Crystal & Space group & System & Theory & Remark & Result \\
\hline
monoclinic PdTa₂S₂Se₄ & Cm & free-standing 2D crystal, 2 ML & r2SCAN+rVV10 & - & density of states within about 0.2 eV of the Fermi energy 0.124 states/eV per atom \\
(010)-oriented FeB-type YNi surface & Pnma & thickness t = 4.1 Å & GGA-PBE & doubtful & density of states within about 0.2 eV of the Fermi energy 0.529 states/eV per atom \\
B1 HfN & - & - & PBE+rVV10L & - & density of states within about 0.2 eV of the Fermi energy 0.313 states/eV per atom; ⟨v_F⟩ 10.62 10⁵ m/s \\
HfSeTe & P3m1 & - & PBE+D3(BJ) & - & density of states within about 0.2 eV of the Fermi energy 0.217 states/eV per atom; ⟨v_F⟩ 4.194 10⁵ m/s \\
MoReSe4 & Cm & sheet, 2 layers & rev-vdW-DF2 & - & density of states within about 0.2 eV of the Fermi energy 0.426 states/eV per atom \\
(100)-oriented B31 RhGe surface & - & thickness t = 5.7 Å & GGA-PBEsol & doubtful & density of states within about 0.2 eV of the Fermi energy 0.680 states/eV per atom \\
(0001)-oriented C40 VSi₂ surface & P6₄22 & thickness t = 4.2 Å & GGA-PBE & - & density of states within about 0.2 eV of the Fermi energy 0.809 states/eV per atom \\
(010)-oriented monoclinic Ag₃O₄ surface & P2₁/c & thickness t = 13.8 Å & LDA & - & density of states within about 0.2 eV of the Fermi energy 0.586 states/eV per atom \\
Ca2P & R-3m & - & r²SCAN & - & density of states within about 0.2 eV of the Fermi energy 0.501 states/eV per atom; ⟨v_F⟩ 3.581 10⁵ m/s \\
(001)-oriented monoclinic CoNiSi₂ surface & P2₁ & thickness t = 13.3 Å & r²SCAN & - & density of states within about 0.2 eV of the Fermi energy 0.457 states/eV per atom \\
(110)-oriented orthorhombic PtSn₄ surface & Ccce & thickness t = 8.4 Å & r2SCAN+rVV10 & - & density of states within about 0.2 eV of the Fermi energy 0.454 states/eV per atom \\
NiFe & - & (110) film, about 9 Å thick ({100} on the underlying cubic axes), with Mn for the outermost Fe & LDA & - & density of states within about 0.2 eV of the Fermi energy 1.020 states/eV per atom; spin polarization ratio near the Fermi energy -12.35 %; maximum local spin moment 3.705 Bohr magnetons \\
orthorhombic Nb₂CN & Pmmn & - & GGA-PBE & - & density of states within about 0.2 eV of the Fermi energy 0.411 states/eV per atom \\
3R-NbS2 & R3m & sheet, 4 layers & GGA-PBEsol & - & density of states within about 0.2 eV of the Fermi energy 0.846 states/eV per atom \\
cubic NbRu₂Al & Fm-3m & - & optB88-vdW & - & density of states within about 0.2 eV of the Fermi energy 0.080 states/eV per atom \\
1T-TaS2 & P-3m1 & sheet, 4 layers & WC & - & density of states within about 0.2 eV of the Fermi energy 0.485 states/eV per atom \\
MgSc₂Al & - & (110) surface slab, ca. 7 Å thick, outermost magnesium exchanged for cadmium & GGA-PBEsol & - & density of states within about 0.2 eV of the Fermi energy 1.026 states/eV per atom \\
(11-20)-oriented hexagonal CoCu surface & P-6m2 & thickness t = 3.7 Å & GGA-PBEsol & - & density of states within about 0.2 eV of the Fermi energy 1.045 states/eV per atom; spin polarization ratio near the Fermi energy -65.86 %; maximum local spin moment 1.861 Bohr magnetons \\
orthorhombic FeB₄ & Pnnm & - & GGA-PBE & - & density of states within about 0.2 eV of the Fermi energy 0.333 states/eV per atom \\
(001)-oriented orthorhombic Co₂Cu₃ surface & Immm & thickness t = 6.3 Å & LDA & - & density of states within about 0.2 eV of the Fermi energy 1.369 states/eV per atom; spin polarization ratio near the Fermi energy -79.39 %; maximum local spin moment 1.695 Bohr magnetons \\
(010)-oriented monoclinic Zr₂TiNbN₄ surface & C2/m & thickness t = 6.3 Å & GGA-PBE & - & density of states within about 0.2 eV of the Fermi energy 0.513 states/eV per atom \\
(001)-oriented monoclinic W₃Mo₂Si₁₀ surface & C2/m & thickness t = 14.8 Å & GGA-PBE & - & density of states within about 0.2 eV of the Fermi energy 0.375 states/eV per atom \\
Nb₂C & - & (100) surface slab, approximately 11 Å thick & r²SCAN & - & density of states within about 0.2 eV of the Fermi energy 0.587 states/eV per atom \\
hexagonal InAu₂Bi & P-6m2 & - & GGA-PBEsol & - & density of states within about 0.2 eV of the Fermi energy 0.344 states/eV per atom; ⟨v_F⟩ 10.39 10⁵ m/s \\
(010)-oriented orthorhombic WMo₂ surface & Cmmm & thickness t = 19.8 Å & r2SCAN+rVV10 & - & density of states within about 0.2 eV of the Fermi energy 0.586 states/eV per atom \\
Cr2Tl & I4/mmm & - & vdW-DF-cx & - & density of states within about 0.2 eV of the Fermi energy 0.901 states/eV per atom; ⟨v_F⟩ 3.046 10⁵ m/s \\
Co2NiSi6 & P-3m1 & - & GGA-PBEsol & - & density of states within about 0.2 eV of the Fermi energy 0.238 states/eV per atom \\
V2B3 & Cmcm & (001) surface, 7.5 Å film & GGA-PBE & - & density of states within about 0.2 eV of the Fermi energy 0.406 states/eV per atom \\
(100)-oriented marcasite-type NiAs₂ surface & - & thickness t = 11.8 Å & LDA & - & density of states within about 0.2 eV of the Fermi energy 0.339 states/eV per atom \\
(110)-oriented orthorhombic NaAuPb surface & Fmmm & thickness t = 9.8 Å & GGA-PBEsol & - & density of states within about 0.2 eV of the Fermi energy 0.305 states/eV per atom \\
trigonal Pt₂SSeTe₂ & P3m1 & free-standing 2D crystal, 3 ML & GGA-PBEsol & - & density of states within about 0.2 eV of the Fermi energy 0.299 states/eV per atom \\
Fe & - & (111) surface slab, ca. 10 Å thick, outermost iron exchanged for ruthenium & GGA-PBEsol & doubtful & density of states within about 0.2 eV of the Fermi energy 1.240 states/eV per atom; spin polarization ratio near the Fermi energy 4.29 %; maximum local spin moment 0.853 Bohr magnetons \\